Q: What does LDA give for a nanosheet of WMoVSe6 (Cm, No. 8) (1-layer-thick film)?
A: The near-Fermi-level density of states (DOS, window half-width ≈ 0.2 eV) is 0.380 states/eV per atom, the spin polarization P close to the Fermi level is 0.92 % and the maximum site-projected spin moment is 0.582 μB.

Q: What does PBEsol give for the Sr3PdP4(100) surface (Immm, No. 71) (11.5 Å thick film)?
A: The near-Fermi-level density of states (DOS, window half-width ≈ 0.2 eV) is 0.521 states/eV per atom.

Task: estimate the r2SCAN+SOC result for the LuRhSn(10-10) surface (P-62m, No. 189) (19.5 Å thick film).
Answer: near-Fermi-level density of states (DOS, window half-width ≈ 0.2 eV) 0.585 states/eV per atom

Task: estimate the HISS+SOC result for the (100) surface of HfZrBi (Pnma) (11.2 Å film).
Answer: near-Fermi-level density of states (DOS, window half-width ≈ 0.2 eV) 0.675 states/eV per atom

Task: estimate the r2SCAN result for the (101) surface of Ir2Rh (I4/mmm) (10.5 Å film).
Answer: near-Fermi-level density of states (DOS, window half-width ≈ 0.2 eV) 1.173 states/eV per atom

Task: estimate the PBEsol result for the (0001) surface of Pd3Cu (P63/mmc) (11.1 Å film).
Answer: near-Fermi-level density of states (DOS, window half-width ≈ 0.2 eV) 1.255 states/eV per atom

Q: What does r2SCAN give for the (11-20) surface of hafnium mononitride (HfN) (P6_3/mmc, No. 194) (7.9 Å thick film)?
A: The near-Fermi-level density of states (DOS, window half-width ≈ 0.2 eV) is 0.287 states/eV per atom.

Task: estimate the HSEsol result for the HfGe2BiO8(100) surface (I-4m2, No. 119) (3.4 Å thick film).
Answer: near-Fermi-level density of states (DOS, window half-width ≈ 0.2 eV) 0.107 states/eV per atom

Q: What does r2SCAN give for ordered TaW0.5Mo1.5N2 (P4mm, No. 99)?
A: The near-Fermi-level density of states (DOS, window half-width ≈ 0.2 eV) is 0.284 states/eV per atom.

Q: What does MS-PBEl give for the ScTiN(100) surface (Pnma, No. 62) (5.3 Å thick film) (remark: doubtful: the cells may differ in a second way, such as a distortion that only some of them made, so their differences needn't come from the stated change)?
A: The near-Fermi-level density of states (DOS, window half-width ≈ 0.2 eV) is 0.841 states/eV per atom.

Q: What does optB86b-vdW give for the MgScRhPd(110) surface (F-43m, No. 216) (6.7 Å thick film)?
A: The near-Fermi-level density of states (DOS, window half-width ≈ 0.2 eV) is 0.509 states/eV per atom.

Task: estimate the r2SCAN result for the SrHfIr2Al(100) surface (I-4m2, No. 119) (17.0 Å thick film) (remark: doubtful).
Answer: near-Fermi-level density of states (DOS, window half-width ≈ 0.2 eV) 0.484 states/eV per atom